DFT results

Crystal & Symmetry & System & Functional & Remark & Result \\
\hline
Hf4Nb2TiC7 & Imm2 & - & r2SCAN & - & density of states within about 0.4 eV of the Fermi energy 0.232 states/eV per atom \\
Hf4VN4(110) surface & I4/m, #87 & 19.5 Å film & PBEsol & - & vacuum work function 3.0 eV \\
Mg6ZnAl & C2/m, #12 & neutral Mg vacancy (next to 2 Al, 8 Mg and 2 Zn), 32-atom cell, from the pure elements & r2SCAN & doubtful & formation energy 0.8 eV \\
Rh4CoNi5(100) surface & C2/m, #12 & 12.8 Å film & HSEsol & doubtful: the run may have ended in a false, metastable or unconverged electronic or spin state & density of states within about 0.2 eV of the Fermi energy 0.377 states/eV per atom; near-E_F spin polarization -34.65 % \\
HfNb2CN2(110) surface & I4mm, #107 & 4.4 Å film & PET-OMat-S (machine-learned potential) & - & surface energy 1.2 J m⁻² \\
Mn2Ga2Si & P-3m1 & (0001) surface, 5.0 Å film & r2SCAN & doubtful & density of states within about 0.2 eV of the Fermi energy 0.499 states/eV per atom; near-E_F spin polarization -25.27 % \\
Zr2RuZn(110) surface & P4/mmm, #123 & 4.6 Å film & r2SCAN & - & vacuum work function 3.9 eV \\
Ta2Mo3 & R-3m & - & AM05 & - & theoretical E_g 0.0 eV \\